With DFT-r2SCAN, we obtain for O interstitial in amorphous In-Ga-Zn-O (In:Ga:Zn = 2:1:3) (at a site where it rests at charge 0 as a peroxide ion, with O bonded to In at 2.15 Å, In at 2.27 Å, and O bonded to Zn at 1.93 Å, Zn at 2.07 Å) (remark: a learned potential made the glass; not checked against measurements, and a related check on crystals missed; a single hole may be bound too weakly; one site in one model) an effective Hubbard correlation energy U of the defect of -0.14 eV.

With DFT-HSE06, we obtain for a Ga vacancy near the interface of Al2O3 on GaN(0001) (6.1 Å into the GaN from interface 1, the Ga face, (0001), of GaN against Al2O3, at a site bonded to 4 N) (remark: one site in one model; the defect moves or rebonds away from this site; not converged with the cell's size; a broken-symmetry spin state; this method missed its lab check) a U_eff (q = +2) of 0.32 eV and a U_eff (q = +1) of -0.60 eV.

With HISS, we obtain for an N vacancy near the interface of Si3N4 on the polar faces of Al0.25Ga0.75N (3.3 Å into the Al0.25Ga0.75N from interface 2, the N face, (000-1), of Al0.25Ga0.75N against Si3N4, at a site bonded to 1 Al + 3 Ga) (remark: one site in one model; not converged with the cell's size; the same calculation in HSE06 missed its lab check) a U_eff (q = +2) of -0.39 eV.

With DFT-HSE06, we obtain for a threefold-coordinated Ge atom with one dangling bond and three Ge neighbours, near the interface between GeO2 and Ge(001) (model no. 2) (0.0 Å into the Ge from interface 2) (remark: one site in one model; this method failed its lab check on Si and SiC) a U_eff (q = 0) of 0.39 eV.

With DD-PBE0, we obtain for nitrogen substituting for oxygen in amorphous indium gallium zinc oxide (In:Ga:Zn = 1:4:1) (at an O site originally bonded to Ga at 1.83 Å, Ga at 1.87 Å, Ga at 1.97 Å) (remark: a learned potential made the glass; not checked against measurements, and a related check on crystals missed; a single hole may be bound too weakly; one site in one model) an effective Hubbard correlation energy U of the defect of -0.06 eV.

With HSE06 (relaxed in HSE06), we obtain for nitrogen incorporated in place of oxygen in a low-density amorphous InGaZnO4 network (mass density 5.53 g/cm³) (at an O site originally bonded to Ga at 1.86 Å, Zn at 1.96 Å, In at 2.11 Å) (remark: a learned potential made the glass; not checked against measurements, and a related check on crystals missed; one site in one model) an effective Hubbard correlation energy U of the defect of -0.01 eV.

Calculations on self-trapped holes (peroxide, charge state +2) in amorphous In-Ga-O (In:Ga = 1:2) (on atoms within a few Å of an O site at the top of the valence band, originally bonded to Ga at 1.81 Å, Ga at 1.86 Å) with HSE06 (relaxed in HSE06) (remark: a learned potential made the glass; not checked against measurements, and a related check on crystals missed; one site in one model) yield an effective Hubbard correlation energy U of the defect of -0.47 eV.

Calculations on nitrogen substituting for oxygen in amorphous indium gallium oxide with In:Ga = 2:1 (at an O site originally bonded to Ga at 1.92 Å, Ga at 1.93 Å, In at 2.12 Å, In at 2.17 Å) with DD-PBE0 (remark: a learned potential made the glass; not checked against measurements, and a related check on crystals missed; a single hole may be bound too weakly; one site in one model) yield an effective Hubbard correlation energy U of the defect of -0.58 eV.

Calculations on an interstitial O2 molecule in amorphous In-Ga-Zn oxide (In:Ga:Zn = 10:1:1) (mean over sites beside voids) with HISS (remark: a learned potential made the glass; not checked against measurements, and a related check on crystals missed) yield an effective Hubbard correlation energy U of the defect of 0.16 eV.

Calculations on self-trapped holes (peroxide, charge state +2) in amorphous In-Zn-O (In:Zn = 1:2) (on atoms within a few Å of an O site at the top of the valence band, originally bonded to Zn at 1.99 Å, In at 2.12 Å, In at 2.41 Å, Zn at 2.49 Å) with DFT-HSE06 (remark: a learned potential made the glass; not checked against measurements, and a related check on crystals missed; a single hole may be bound too weakly; one site in one model; includes a lasting rearrangement of the glass; a lower form of another sort isn't counted) yield an effective Hubbard correlation energy U of the defect of -0.92 eV.

With DFT-HSE06, we obtain for N on O's site in amorphous In-Zn oxide (In:Zn = 1:5) (at an O site originally bonded to Zn at 1.98 Å, Zn at 2.01 Å, In at 2.16 Å, In at 2.23 Å) (remark: a learned potential made the glass; not checked against measurements, and a related check on crystals missed; a single hole may be bound too weakly; one site in one model) an effective Hubbard correlation energy U of the defect of -0.08 eV.

Calculations on an interstitial O2 molecule in amorphous Ga2O3 (at a site beside a void where it rests at charge 0 as a triplet O2 molecule, with O bonded to no metal, and O bonded to no metal) with HISS (remark: a learned potential made the glass; not checked against measurements, and a related check on crystals missed; one site in one model) yield an effective Hubbard correlation energy U of the defect of -0.66 eV.